First-principles data

Q: What does PET-OMAD, anharmonic (SCPH), static frequency at 300 K (on a structure that the potential relaxed and DFT didn't) give for NaAgBr2 (No. 166) (temperature: 300)?
A: The static frequency of the lowest Γ-point optical phonon at room temperature from SCPH with a machine-learned potential is 55 cm^-1.

Task: estimate the PET-OMAD, anharmonic (SCPH), static frequency at 300 K (on a structure that the potential relaxed and DFT didn't) result for KMgBr3 (No. 176) (temperature: 300).
Answer: static frequency of the lowest Γ-point optical phonon at room temperature from SCPH with a machine-learned potential 14 cm^-1

Task: estimate the PET-OMat, anharmonic (SCPH), static frequency at 300 K, on a structure that the potential relaxed and DFT didn't result for ThAsF (No. 129) (temperature: 300).
Answer: static frequency of the lowest Γ-point optical phonon at room temperature from SCPH with a machine-learned potential 52 cm^-1

Task: estimate the PET-OMat, anharmonic (SCPH), static frequency at 300 K, on a structure that the potential relaxed and DFT didn't result for YScTe3 (No. 70) (temperature: 300).
Answer: static frequency of the lowest Γ-point optical phonon at room temperature from SCPH with a machine-learned potential 36 cm^-1

Q: What does PET-OMAD, anharmonic (SCPH), static frequency at 300 K (on a structure that the potential relaxed and DFT didn't) give for Cs2MgSiO4 (No. 216) (temperature: 300)?
A: The static frequency of the lowest Γ-point optical phonon at room temperature from SCPH with a machine-learned potential is -14 cm^-1.

Q: What does PET-OMAD, anharmonic (SCPH), static frequency at 300 K, on a structure that the potential relaxed and DFT didn't give for WNiB2 (No. 62) (temperature: 300)?
A: The static frequency of the lowest Γ-point optical phonon at room temperature from SCPH with a machine-learned potential is 93 cm^-1.

Q: What does PET-OMAD, anharmonic (SCPH), static frequency at 300 K, on a structure that the potential relaxed and DFT didn't give for Ti3PdPt2Ge3 (P3m1) (temperature: 300)?
A: The static frequency of the lowest Γ-point optical phonon at room temperature from SCPH with a machine-learned potential is 63 cm^-1.

Task: estimate the PET-MAD, anharmonic (SCPH), static frequency at 300 K, on a structure that the potential relaxed and DFT didn't result for LiAlSiO4 (No. 82) (temperature: 300).
Answer: static frequency of the lowest Γ-point optical phonon at room temperature from SCPH with a machine-learned potential 227 cm^-1

Q: What does PET-OMAD, anharmonic (SCPH), static frequency at 300 K (on a structure that the potential relaxed and DFT didn't) give for AgBiF4 (No. 123) (temperature: 300)?
A: The static frequency of the lowest Γ-point optical phonon at room temperature from SCPH with a machine-learned potential is 61 cm^-1.

Q: What does PET-OMat, anharmonic (SCPH), static frequency at 300 K, on a structure that the potential relaxed and DFT didn't give for KIrTe2 (No. 166) (temperature: 300)?
A: The static frequency of the lowest Γ-point optical phonon at room temperature from SCPH with a machine-learned potential is 75 cm^-1.

Task: estimate the PET-MAD, anharmonic (SCPH), static frequency at 300 K, on a structure that the potential relaxed and DFT didn't result for LaAcO2Te (No. 63) (temperature: 300).
Answer: static frequency of the lowest Γ-point optical phonon at room temperature from SCPH with a machine-learned potential 74 cm^-1

Q: What does PET-MAD, anharmonic (SCPH), static frequency at 300 K, on a structure that the potential relaxed and DFT didn't give for RbLi2AcF6 (No. 123) (temperature: 300)?
A: The static frequency of the lowest Γ-point optical phonon at room temperature from SCPH with a machine-learned potential is 68 cm^-1.